Calculated properties

DFT-LDA run on SnGe (space group I-4m2), at 6 GPa finished: DOS within ~0.2 eV of E_F = 0.386 states/eV per atom, mean Fermi speed = 13.49 10⁵ m/s
r2SCAN meta-GGA run on orthorhombic Ti₂TaPd₃Ge₃ (titanium tantalum palladium germanide) (space group Amm2, #38), +1.5% biaxial strain in the (100) plane finished: DOS within ~0.2 eV of E_F = 0.475 states/eV per atom, E_strain = 5.092 meV atom⁻¹, mean in-plane stress σ_∥ (positive = tensile) = 3.342 GPa
LAK run on hexagonal Ag-In compound AgIn₂ (space group P6/mmm, #191) (remark: doubtful) finished: DOS within ~0.2 eV of E_F = 0.404 states/eV per atom
DFT (PBEsol) run on cubic perovskite SrCoO₃ (space group Pm3̄m, #221), +1% biaxial strain in the (001) plane, other dimensions held finished: DOS within ~0.2 eV of E_F = 0.676 states/eV per atom, spin polarization ratio near the Fermi energy = -74.46 %, largest local magnetic moment (spin contribution) = 1.791 μ_B, E_strain = 2.286 meV atom⁻¹, mean in-plane stress σ_∥ (positive = tensile) = 3.663 GPa; vs expt.: SrCoO3 (cubic perovskite, Pm-3m): ordered moment = 2.5 μB (single crystal, for Co, high-pressure synthesis)